Calculated properties

We ran Boltzmann equation in r2SCAN+U on CeNi(BO₃)₂ (R3̄) and found that its share of the lattice thermal conductivity that is tunnelling between modes at 300 K by the Boltzmann equation in r2SCAN+U is 6.04 % and its mean width of the phonons, as a share of their frequency, at 300 K by the Boltzmann equation in r2SCAN+U is 2.35 %.
We ran HSE06+D3 on B1 lead selenide and found that its net magnetic moment is 0.00 μB/atom.
We ran HSE on GdNbO4 (C2/c) (remark: without scattering by spins) and found that its lattice thermal conductivity along a at 300 K by the Boltzmann equation in HSE06 is 4.43 W/(m K), its lattice thermal conductivity along b at 300 K by the Boltzmann equation in HSE06 is 3.49 W/(m K), its lattice thermal conductivity along c at 300 K by the Boltzmann equation in HSE06 is 4.62 W/(m K), its mean lattice thermal conductivity with one isotope of each element at 300 K by the Boltzmann equation in HSE06 is 4.26 W/(m K) and its lattice thermal conductivity in its best direction at 300 K by the Boltzmann equation in HSE06 is 4.81 W/(m K).
When Al₇BN₈ (Cm) is calculated with an optimally tuned hybrid (PBE-based), the tuned share of exact exchange at short range is 28.1 % and the spread of the Wannier function that it's tuned on is 1.31 Å².
We ran r2SCAN+rVV10 on the K₅AsS₄Br₂(011) surface (Amm2) and found that its surface energy is 0.24 J/m2.
When quadruple perovskite TmCu₃Mn₄O₁₂ is calculated with r²SCAN (remark: 4f moments left out), the largest atomic moment is 2.70 μB, the magnetisation is 0.62 T, the size of the spin polarisation at Fermi level is 100 % and the lead of parallel spins over the best other order is -88 meV per magnetic atom.
We ran r²SCAN on Zr₂N (P4₂/mnm) and found that its volume is 16.1 Å³/atom.
When AgZnGaS3 (I-42d) is calculated with TASK, the calculated excess of the least direct gap over the band gap in TASK is 0.00 eV.
We ran r2SCAN+rVV10 on the SrAg₂SnSe₄(010) surface (I222) and found that its ionization energy is 5.52 eV.
When TaSiAs (P4/nmm) is calculated with r²SCAN, the ratio of the second-greatest to the greatest of the three principal plasma energies is 0.87, the share of sunlight that a flat surface absorbs is 52 %, the transmittance of daylight through a film 200 nm thick is 0.00 %, the plasmonic quality −ε1/ε2 at 555 nm is 0.00, the reflectance at 555 nm is 48 % and the contrast of the reflectance between polarisations at 555 nm is 3 points.
We ran r²SCAN on FeNi7 (P4/mmm) and found that its bulk modulus is 214 GPa.
When the SrLa₂Ga₆(101̄3) surface (P6/mmm) is calculated with r²SCAN, the surface energy is 0.94 J/m2.
When Rb₂Ag₂Zn (Immm) is calculated with r²SCAN, the volume is 31.3 Å³/atom.
When HfMnGe (P6̄2m) is calculated with r²SCAN, the width of the hyperbolic range of photon energy is 0.00 eV, the chroma C* is 8, the lightness L* is 76, the redness a* is -4, the yellowness b* is 7 and the least plasma energy over polarisations is 1.72 eV.
When Mg₁₆TiAl₁₂ (I4̄3m) (nonmagnetic calculation) is calculated with r²SCAN, the volume is 19.3 Å³/atom.
We ran Boltzmann equation in r2SCAN on LiNbO3-type FeInO3 (R3c) (temperature: 300) and found that its mean width of the phonons, as a share of their frequency, at 300 K by the Boltzmann equation in r2SCAN is 2.11 % and its share of the lattice thermal conductivity that is tunnelling between modes at 300 K by the Boltzmann equation in r2SCAN is 3.54 %.